Calculated properties

hexagonal Sc3IrGa3Sn2 in #189
functional: r2SCAN meta-GGA
states at the Fermi level per eV per atom of its element (Sc 3d): 0.52
states at the Fermi level per eV per atom of its element (Ir 5d): 0.13
states at the Fermi level per eV per atom of its element (Ga 4s): 0.017
states at the Fermi level per eV per atom of its element (Ga 4p): 0.099
states at the Fermi level per eV per atom of its element (Sn 5s): 0.007
states at the Fermi level per eV per atom of its element (Sn 5p): 0.078

monoclinic Mg2Ag5Au5 in #12
functional: r2SCAN meta-GGA
states at the Fermi level per eV per atom of its element (Ag 4d): 0.039
states at the Fermi level per eV per atom of its element (Au 5d): 0.065